Computed values

Task: estimate the AM05 result for PtCu3 [Pm-3m, cubic].
Answer: N(E) within ~0.4 eV of EF 0.512 states/eV per atom

Q: What does r²SCAN+D3(BJ) give for the Cu2GeO3(010) surface [Cc, monoclinic] (15.9 Å thick layer) (remark: doubtful: the cells may differ in a second way, such as a distortion that only some of them made, so their differences needn't come from the stated change)?
A: The electron affinity is 5.39 eV.

Q: What does DFT-r2SCAN give for Li3CeSb2 [P-3m1]?
A: The computed largest Eg near the Fermi energy is 0.436 eV and the computed electronic gap between occupied and empty levels is 0.436 eV.

Q: What does DFT-PBEsol give for AcSCl [F-43m, cubic]?
A: The computed min. direct gap is 3.704 eV.

Q: What does vdW-DF-cx give for the Pd3Ag(0001) surface [P63/mmc, hexagonal] (9.1 Å thick layer) (remark: doubtful: it includes the strain energy of another functional's geometry)?
A: The γ_surf is 1.66 J m⁻².

Task: estimate the DFT-HSE06 result for the Sc4PtAu2Zn(11-20) surface [R-3m, rhombohedral] (9.4 Å thick layer).
Answer: work function 3.71 eV

Q: What does DFT-PBEsol give for the (001) surface of Li2O [P42/mnm] (4.6 Å film)?
A: The E_vac − E_VBM is 4.68 eV.

Q: What does DFT-r2SCAN give for a neutral Sr-site vacancy in SrCa2WN4 [Pmn21, orthorhombic] (supercell of 32 atoms)?
A: The mean outward NN displacement Δr around the defect is 0.117 Å and the maximum atomic displacement in the host lattice is 0.266 Å.